{"formula": "ordered AlP₀.₅As₀.₅", "sg": "Pm", "xc": "PET-OMat-S (machine-learned potential)", "remark": "without LO-TO splitting", "highest-frequency Γ mode without LO–TO splitting [1/cm]": 421}
{"formula": "In6AlSb7", "sg": "I-4m2", "xc": "PET-OMAD-S (machine-learned potential)", "remark": "without LO-TO splitting", "highest-frequency Γ mode without LO–TO splitting [1/cm]": 300}
{"formula": "Cu₅AuSn₂", "sg": "Amm2", "xc": "PET-OMat-S (machine-learned potential)", "remark": "without LO-TO splitting", "highest-frequency Γ mode without LO–TO splitting [1/cm]": 198}
{"formula": "MoRu₂Al", "sg": "Fm-3m", "xc": "PW91", "remark": "without LO-TO splitting", "highest-frequency Γ mode without LO–TO splitting [1/cm]": 309}
{"formula": "Mg₂PdZn", "sg": "P4/mmm", "case": "-1% uniaxial strain along [110]", "xc": "PET-OMat-S (machine-learned potential)", "remark": "without LO-TO splitting", "highest-frequency Γ mode without LO–TO splitting [1/cm]": 272}
{"formula": "MgSc₂C₂", "sg": "P-6m2", "case": "-0.5% biaxial strain in the (0001) plane", "xc": "AM05", "remark": "without LO-TO splitting", "highest-frequency Γ mode without LO–TO splitting [1/cm]": 607}
{"formula": "MnCoNi₆", "sg": "Pmm2", "xc": "MEAM (force field)", "remark": "without LO-TO splitting", "highest-frequency Γ mode without LO–TO splitting [1/cm]": 296}
{"formula": "NaBBr4", "sg": "Cmcm", "xc": "PBEsol", "remark": "without LO-TO splitting", "highest-frequency Γ mode without LO–TO splitting [1/cm]": 595}
{"formula": "Cd4HgSe5", "sg": "I-4m2", "xc": "PET-MAD-S 1.6 (machine-learned potential)", "remark": "without LO-TO splitting", "highest-frequency Γ mode without LO–TO splitting [1/cm]": 191}
{"formula": "zinc-blende Sn₀.₅Ge₀.₅", "xc": "PBE", "remark": "without LO-TO splitting", "highest-frequency Γ mode without LO–TO splitting [1/cm]": 219}
{"formula": "Ba₂AlTaO₆", "sg": "P4/mmm", "xc": "MACE-MPA-0 (machine-learned potential)", "remark": "without LO-TO splitting", "highest-frequency Γ mode without LO–TO splitting [1/cm]": 657}
{"formula": "Ca₂AsCl", "sg": "P3m1", "case": "-1.5% biaxial strain in the (0001) plane", "xc": "PBEsol", "remark": "without LO-TO splitting", "highest-frequency Γ mode without LO–TO splitting [1/cm]": 254}